Calculated properties

PBEsol gives the band of the umbrella of SiH3 bonded to Si (one mode per cell) at the reacting site before the step SiH3* → SiH* + H2(g) (at two bonded surface atoms (Si-SiH3 and Si-H)) on Si(110) with adsorbed H covering the rest of the surface (cell area 1.3 nm²) (remark: not checked against measurements) an IR intensity per cell from the dynamic dipole normal to the surface of 81 km/mol. PBEsol predicts that the band of the symmetric C-H stretch of CH3 bonded to N (4 modes per cell) at the reacting site before the step O-H* + O-Hf(C5H5)(NMe2)2* → (O)2Hf(C5H5)(NMe2)* + HNMe2 (earlier: HfCp(NMe2)3 binds at O-H and loses NMe2 as HNMe2) on amorphous SiO2 surface model (OH coverage = 4.1 nm⁻²) (cell area 1.5 nm²) (remark: not checked against measurements; one small patch, and a learned potential made the glass) has an IR intensity per cell from the dynamic dipole normal to the surface of 18 km/mol. PBEsol predicts that the band of the Si-N stretch of NH2 bonded to Si (mixed with the motion of the slab's own bonds; one mode per cell) at the reacting site after the step N-H* + SiMe2(NMe2)2 → N-SiMe(NMe2)2* + CH4 on β-Si3N4(0001) with NH2 and NH coverages of 6.0 and 6.0 nm⁻² (cell area 1.5 nm²) (remark: not checked against measurements; the product may have lower forms; rough, from few k-points) has an absolute IR intensity A per cell (E ∥ surface, both directions summed) of 190 km/mol.